DFT results

r²SCAN+rVV10 predicts that Ni-for-Te substitution in a freestanding 2H-phase MoTe2 monolayer (remark: such values missed their lab check) has a charge-state transition level (+/0) referenced to the VBM of -0.14 eV, a charge-state transition level (+/0) under the CBM of 1.31 eV, a (+1/0) charge transition level relative to the vacuum level of -5.21 eV, a charge-state transition level (0/-) referenced to the VBM of 0.97 eV, a charge-state transition level (0/-) under the CBM of 0.20 eV and a (0/-1) charge transition level relative to the vacuum level of -4.10 eV. HSE06-D3//r²SCAN+rVV10 predicts that AlMe2(OiPr) adsorbed on bare AlN(10-10) (coverage 0.59 per nm², reacted: split into AlC4H10O (on Al and N) and CH3 (on Al), 1 Al-C bond opened) (remark: not checked against measurements; counts from the monomer, though the vapour can be largely dimers; other products may be lower) has a reactive adsorption energy relative to the gas-phase molecule (negative = exothermic) of -4.78 eV.